short-circuited metal-ferroelectric-metal capacitor with (001)-oriented Pca21 HfO₂ and CoAl(110) electrodes, 8 cation planes thick, CsCl-type CoAl strained to fit the film, abrupt single-domain model, polarization counted from cubic fluorite by PBEsol with a finer k-mesh on r²SCAN+rVV10 geometries (remark: the same calculation in HSE06 missed its lab check; the electrode is strained by up to 7.3%) -> Schottky barrier for holes ΦBp (P toward the contact) 1.90 eV
orthorhombic (Pca2_1) Hf₀.₅Zr₀.₅O₂(001) ferroelectric capacitor with Pt(110) electrodes at zero bias, 8 cation planes thick, ordered alloy, fcc Pt strained to fit the film, abrupt single-domain model, polarization counted from cubic fluorite by LDA on r²SCAN+rVV10 geometries (remark: the same calculation in HSE06 missed its lab check; the electrode is strained by up to 5.7%; an electrode reconstructed) -> Schottky barrier for holes ΦBp (P toward the contact) 1.09 eV